Simulation summary

We ran r2SCAN on C on N's site in beta-Si3N4 in P63/m (charge +1, on the N site with 3 Si at 1.73 Å) (remark: such values missed their lab check; the frozen core may make Si's shifts 10 to 20% too large) and found that its initial-state Si 2p binding-energy shift from the perfect crystal (mean over 3 atoms 1.9 Å from the defect's centre) is 0.36 eV and its initial-state Si 2p binding-energy shift from the perfect crystal (mean over 3 atoms 2.9 Å from the defect's centre) is 0.93 eV.
When the band of the Si-H stretch of SiH3 bonded to O (the lower in wavenumber of 2 such; one mode per cell) at the reacting site before the step O-H* + O-SiH3* → (O)2SiH2* + H2 (earlier: SiH3(NiPr2) binds at O-H and loses NiPr2 as HNiPr2) on amorphous SiO2 surface carrying 4.1 × 10¹⁴ OH/cm² (1.5 nm² cell) is calculated with PBEsol (remark: not checked against measurements; one small patch, and a learned potential made the glass; rough, from few k-points), the infrared intensity (per cell, summed over both in-plane directions) is 220 km/mol.
When Mg-substituted Al3Sc(111) (one Al replaced in the terminating Al/Sc plane) is calculated with RPBE on rescaled rev-vdW-DF2 geometries (remark: the same calculation in rev-vdW-DF2 missed its lab check on pure metals), the substitution energy (Mg taken from solid Mg, Al returned to solid Al) is 0.40 eV and the segregation energy (from the like site 4.9 Å deep, negative if this site is favored) is -0.16 eV.
When a C atom (in C4H10AlO; bonded to 3 H and C; one of 2 alike) of reacted AlMe2(OiPr) (split into C4H10AlO (on Al and Ru) and CH3 (on Ru)) on bare RuAl(110) (coverage 1.00 per nm²) is calculated with RPBE ΔSCF on r2SCAN+rVV10 geometries (remark: not checked against measurements; other products may be lower), the core-level C 1s binding-energy shift (relative to C bonded to 3 H and C in gaseous AlMe2(OiPr), after adding the adsorbate-free surface's work function) is -1.00 eV.
When H_i-O_i in monoclinic ZrO2 in P21/c, no. 14 (charge -1, C1 symmetry, local vibrational mode: the highest of 3, mainly a stretch of O-H) is calculated with r2SCAN, the share of the mode's kinetic energy (on the defect's H) is 0.94 and the share of the mode's kinetic energy (on the defect's O) is 0.06.
When a Ga atom (bonded to 5 O; 3.02 Å from the defect) at an O vacancy holding two H (charge +2; as one H on metal and a hydroxyl; the missing O was bonded to 2 Ga and 1 Zn; nearest metals Ga at 1.8 Å, Ga at 1.9 Å, Zn at 2.5 Å, Zn at 3.9 Å and Ga at 3.9 Å) in amorphous InGaZnO4 is calculated with r2SCAN (remark: not checked against measurements; a learned potential made the glass; without the cell's charged background, about 0.2 eV higher per unit of positive charge; with the core hole its sign may differ), the initial-state Ga 1s binding-energy shift (relative to its element's mean in the defect-free film) is 0.27 eV and the initial-state Ga 1s binding-energy shift (relative to the same atom without the defect) is -0.21 eV.
We ran HSE06 on r2SCAN+rVV10 geometries on an unsupported (110) nanosheet comprising 5 cationic layers of orthorhombic Pca21-HfO2 (polar axis c, bare) (remark: this method missed its lab check; the k-mesh can miss a band edge) and found that its ionisation energy (from the bulk band edge, face with the higher vacuum level) is 7.03 eV and its ionisation energy (from the bulk band edge, face with the lower vacuum level) is 6.93 eV.
We ran r2SCAN with HSE06 band edges on the S_O defect in cuprite (Cu2O) (in the growth that favours it most, with chemical potentials relative to the elements of -1.06 eV for S and -1.57 eV for O) (remark: not converged with the cell's size; not checked against measurements) and found that its formation energy with Fermi level at valence band top (charge 0) is 0.79 eV and its formation energy with Fermi level in mid gap is 0.79 eV.